Simulation summary

| formula | symmetry | case | theory | remark | result |
|---|---|---|---|---|---|
| In3PbPd2 | Fmm2 | - | PBEsol | - | near-Fermi-level density of states (DOS, window half-width ≈ 0.4 eV) 0.415 states/eV per atom; largest normal-mode wavenumber at the simulation cell's Brillouin-zone center 191.6 cm-1; ΔH_mix relative to PdIn2 (I4/mcm) and PdPb2 (I4/mcm) 6.864 meV atom⁻¹ |
| Ta3W12Mo | C2/m | - | r2SCAN | - | near-Fermi-level density of states (DOS, window half-width ≈ 0.4 eV) 0.380 states/eV per atom |
| CuMoO4 | Cmcm | (110) face, film 14.4 angstroms in thickness | r2SCAN | - | CBM depth below vacuum 5.15 eV |
| Pb6S2Se3Te | Cm | - | PBEsol | doubtful: the gap is so narrow that the bands may be inverted | me* 0.10 m0 |
| scheelite LuO4V | - | lanthanum incorporated on the vanadium sublattice (La_V), 25% La doping | r2SCAN | - | total magnetic moment per cell 2 μ_B; largest on-site spin moment 0.680 μ_B |
| Ge3MoSi3W2 | I4mm | (110) face, film 4.6 angstroms in thickness | HSE06 | - | vacuum work function 4.59 eV |
| Au2MgY | P4/mmm | (110) face, film 9.6 angstroms in thickness | MS0 | - | computed band gap 0.00 eV |
| AuCuInPt | I-4m2 | - | PET-OMat-S (machine-learned potential) | - | incompressibility 141 GPa |
| AuGaOY4 | P21/m | neutral gold-on-gallium antisite (Au_Ga), 28-atom simulation cell, with respect to the elemental phases | GAM | doubtful: it includes the strain energy of another functional's geometry | formation energy E_f 0.22 eV |
| Ge2Ni2PdPt | P4mm | gold incorporated on the palladium sublattice (Au_Pd), site fraction 1/4 | HSE06 | - | substitution energy 1.86 eV |
| NbPd8Ti2 | C2/m | - | r2SCAN+D3(BJ)-ATM | - | ΔEf -0.54 eV atom⁻¹ |
| Br2IK | R-3m | (10-10) face, film 9.1 angstroms in thickness | r2SCAN | - | E_surf 0.12 J/m^2 |
| In2IrO6 | P42/mnm | (001) face, film 14.7 angstroms in thickness | r2SCAN | - | mean NN distance 1.962 Å; slab thickness d between the centres of the outermost atoms 12.77 Å; shortest interatomic distance 1.878 Å |
| CoNi2Si5V | Imm2 | (010) face, film 3.8 angstroms in thickness | r2SCAN | - | mean NN distance 2.263 Å; slab thickness d between the centres of the outermost atoms 3.309 Å; shortest interatomic distance 2.212 Å |
| Cu2GaRuSc4 | R-3m | neutral gallium vacancy (V_Ga), 32 atoms/cell | LDA | - | near-Fermi-level density of states (DOS, window half-width ≈ 0.4 eV) 0.715 states/eV per atom |
| ordered BeSi0.25Ge0.75P0.5Sb0.5As | P1 | - | r2SCAN | - | V/N 20.3 Å^3/atom |
| Sr2SCl2 | C2/m | - | HSE06+D3(BJ) | - | elastic constant C44 11.18 GPa; VRH Poisson's ratio 0.275 |
| Ir4As4TeSe3 | R3 | - | PBEsol | - | onset of the high-absorption region (α ≥ 10/μm) 1.859 eV; optical reflectance for 589 nm light 50.33 %; n(589 nm) 5.677; k at 589 nm 1.066; n(193 nm) 1.783; k at 193 nm 2.622 |
| H2CuSeO5 | P-1 | P substituting for O (site 5 of 5), 1 in 20 | PBEsol | - | lattice parameter a 5.334 Å; cell length b 5.493 Å; c 7.807 Å; mean separation between the doped site and its nearest neighbour (NN) 2.217 Å; lattice volume change on a per-atom basis 3.522 % |
| AgPt4 | R-3m | - | vdW-DF2 | - | near-Fermi-level density of states (DOS, window half-width ≈ 0.4 eV) 1.213 states/eV per atom |
| La5Sb6Y | C2/m | (010) face, film 20.4 angstroms in thickness | HISS | doubtful: it includes the strain energy of another functional's geometry | E_surf 1.04 J/m^2 |
| CdBiSb | P1 | neutral Cd vacancy (site 2 of 2), 36-atom cell, from the pure elements | r2SCAN | - | formation energy E_f 0.25 eV |
| S8SnTi2Zr | P3m1 | selenium incorporated on the sulfur sublattice (Se_S) (site 2 of 8), site fraction 1/24 | HSE06+D3(BJ) | doubtful: it includes the strain energy of another functional's geometry | substitution energy 0.58 eV |
| ordered NbWGe1.5Si2.5 | Pmm2 | arsenic incorporated on the germanium sublattice (As_Ge) (site 2 of 3), site fraction 1/6 | vdW-DF-cx | doubtful: it includes the strain energy of another functional's geometry | substitution energy -0.07 eV |